Formula; Space group; Case; Functional; Remark; Ionization energy [eV]; measured
LiBaInCl6; P312, #149; (11-20) surface, 6.6 Å film; GGA-PBEsol; -; 7.30; -
TiS2I2; P-1, #2; freestanding sheet, 1 layer; HLE17; -; 7.29; -
In2PAs; Pca2_1, #29; (1 0 0) surface, 10.9 Å film; GGA-PBEsol; -; 4.90; -
AcCN2F; P21/m; (010) surface, 8.2 Å film; r²SCAN; -; 4.85; -
AsSeCl; -; neutral As_Se in a sheet, 36-atom cell; HSEsol; doubtful; 5.99; -
Cs2TeCl4I2; I4/mmm, #139; (1 0 1) surface, 6.3 Å film; r²SCAN; -; 6.05; -
cadmium sulfide (CdS); R3m, #160; (11-20) surface, 6.2 Å film; r2SCAN+D3(BJ)-ATM; -; 6.21; CdS (P63mc): ionisation energy 7.21 eV
SrCaSn; -; (110)-oriented slab, about 11 Å thick, with Pb for the outermost Ca; r²SCAN; -; 3.66; -
SrY2F8; C2, #5; (0 0 1) surface, 10.3 Å film; DFT-LDA; -; 8.49; -
Cs2GeI4; I4/mmm; (100) surface, 11.6 Å film; HSE; -; 5.10; -
cadmium telluride (CdTe); Pnma, #62; (0 0 1) surface, 7.7 Å film; r²SCAN; doubtful: the cells may differ in a second way, such as a distortion that only some of them made, so their differences needn't come from the stated change; 5.79; CdTe (F-43m): ionisation energy 5.8 eV
SrAl2Ge2O8; P-3; (10-11) surface, 11.9 Å film; GGA-PBEsol; -; 6.06; -
Sn2NiF6; P-3; (10-10) surface, 15.2 Å film; r²SCAN; -; 6.37; -
CuNbO3; P-1, #2; (0 1 0) surface, 4.5 Å film; HISS; -; 6.92; -
CsAuTe; -; (001)-oriented slab, about 14 Å thick; HSE12s; -; 4.03; -
Bi2Se2Te; R3m; sheet, 1 layer; HSE06+D3; doubtful; 5.80; -
Mg2CdSe2Te; Cmc2_1, #36; (1 0 0) surface, 6.5 Å film; PBEsol+D3; -; 5.70; -
Mg2CdZnSe4; Cm, #8; (0 1 0) surface, 6.3 Å film; r2SCAN+D3(BJ); -; 6.21; -
bismuth oxysulfide (Bi2O2S); Pnnm, #58; (1 0 0) surface, 5.7 Å film; SOGGA; -; 5.18; -
Bi4Sb2Se4Te5; Cm, #8; freestanding sheet, 2 layers; TASK; doubtful; 5.14; -
HfSnS4; Pmc21; sheet, 1 layer; vdW-DF-cx; -; 6.49; -
Sn3Se3S; -; neutral Sn_Se (2-fold site) in a sheet, 28-atom cell; GGA-PBEsol; doubtful; 4.53; -
CuO2Br; R-3m, #166; (11-20) surface, 4.7 Å film; HISS; doubtful; 6.79; -
Pb2SSe; P4/nmm, #129; (1 0 1) surface, 12.3 Å film; GGA-PBEsol; -; 4.57; -
K4AgCl5; I4, #79; (1 0 0) surface, 14.3 Å film; GGA-PBEsol; -; 5.01; -
MgZn4S3Te2; R3m, #160; (11-20) surface, 8.0 Å film; DFT-LDA; -; 5.82; -
In2Ga3As3Sb2; Imm2; (100) surface, 4.2 Å film; GGA-PBEsol; -; 5.00; -
Hg2Zn2SeTe3; P3m1, #156; (11-20) surface, 8.7 Å film; HSEsol; -; 5.81; -
indium niobate (InNbO4); C2/m, #12; (0 0 1) surface, 13.3 Å film; HSE; -; 9.34; -
tantalum dioxide (TaO2); P2_1/c, #14; (0 1 0) surface, 7.2 Å film; r2SCAN+D3(BJ)-ATM; -; 4.40; -
LaSeO3F; P2_1/m, #11; (0 0 1) surface, 6.7 Å film; HISS; -; 7.16; -
KLi2LuSb2; P-3m1, #164; (11-20) surface, 11.5 Å film; DFT-LDA; -; 3.78; -